Simulation summary

Within HSE, a complex of substitutional Zn and the Co interstitial (Zn_Si–Co_i) in c-Si (charge -1, spin 1, about C3v symmetry, nucleus: Co with 1 Zn at 2.40 Å and 9 Si at 2.48 to 2.78 Å, part of the defect and with the most spin) (remark: not checked against measurements) is found to have a quadrupole coupling eQVzz/h of ⁵⁹Co of 7.92 MHz and a field-gradient asymmetry η of 0.00.

Co on Ge's site in diamond-cubic Ge (Fd-3m) (at the measured lattice, charge -2, spin 3/2, about Td symmetry, nucleus: Co with 4 Ge at 2.35 to 2.36 Å, part of the defect and with the most spin) was studied in HSE (remark: not checked against measurements), where its quadrupole coupling eQVzz/h of ⁵⁹Co equals 0.00 MHz.

Within HSE, Co on La's site in hexagonal La2O3 (P-3m1) (charge -2, spin 1, about C1 symmetry, nucleus: Co with 3 O at 1.91 to 2.29 Å and 2 La at 3.08 to 3.10 Å, part of the defect and with the most spin) (remark: not checked against measurements) is found to have a quadrupole coupling eQVzz/h of ⁵⁹Co of 102 MHz and a field-gradient asymmetry η of 0.15.

Co on Ti's site in anatase TiO2 (I41/amd) (charge -2, spin 3/2, about C2 symmetry, nucleus: Co with 6 O at 2.02 to 2.13 Å, part of the defect and with the most spin) was studied in HSE (remark: not checked against measurements), where its quadrupole coupling eQVzz/h of ⁵⁹Co equals 101 MHz and its field-gradient asymmetry η equals 0.57.